DFT results

With GGA-PBEsol, we obtain for PtNiRu2 [C2/m] (on the lattice of PtNiCu2) a mean nearest-neighbor separation of 2.519 angstrom and an average nearest-neighbor distance at the 12-coordinate Ru site of 2.579 angstrom. With MACE-MPA-0 (machine-learned potential), we obtain for TiMoCo4 [R-3m] a Voigt–Reuss–Hill shear modulus of 78.20 GPa, an aggregate Young's modulus Y (VRH) of 204.7 GPa, a second-order elastic constant C11 of 302.3 GPa, a second-order elastic constant C12 of 139.0 GPa, a second-order elastic constant C13 of 112.2 GPa and a second-order elastic constant C33 of 278.2 GPa. Calculations on SrCaZr2O6 [P4/mmm] with HSE06@PBE yield a theoretical bandgap energy of 5.30 eV. Calculations on V2NiGaN [P4/mmm] with BLYP yield a ΔH_f of -0.51 eV atom⁻¹. With HSE06@PBE, we obtain for RbBr [Pm-3m] a theoretical minimum direct band gap of 5.825 eV. Experiment gives RbBr (rocksalt, Fm-3m) a band gap of 7.4 eV. Calculations on CdZn2S2Se [Imm2] with PET-MAD-S 1.6 (machine-learned potential) yield a ΔH_f of -0.90 eV atom⁻¹. With PBE+D3(BJ), we obtain for MgCuO2 [P4mm] a V/N of 10.0 Å³ per atom. Calculations on BaSnNb2O6 [P4/mmm] with SevenNet-0 (machine-learned potential) yield a V/N of 14.1 Å³ per atom. With SevenNet-0+D3(BJ) (machine-learned potential), we obtain for KCdSb [P4/nmm] a minimum optical phonon frequency ω_min at the Γ point (imaginary modes negative) of 33.80 cm^-1. With rev-vdW-DF2, we obtain for rock-salt GeS a unit-cell parameter a of 5.411 angstrom, a crystallographic density D_x of 4.389 g/cm^3, a mean nearest-neighbor separation of 2.705 angstrom and a closest interatomic contact involving germanium of 2.705 angstrom. Measurements on GeS (amorphous) find a density of 3.31 g/cm³ (freshly precipitated powder). With PET-OMat-S (machine-learned potential), we obtain for LaInGe [P-6m2] a bulk modulus K of 57 GPa. Calculations on Co6GeSi5 [Pmm2] (under uniaxial strain of -1.5% in the [001] direction) with CHGNet 0.3.0 (machine-learned potential) (remark: doubtful: it relaxed to a cell whose proportions differ from the given one's by over 8%) yield an E_strain of 0.373 meV per atom and a uniaxial stress σ (positive in tension) of -0.778 GPa.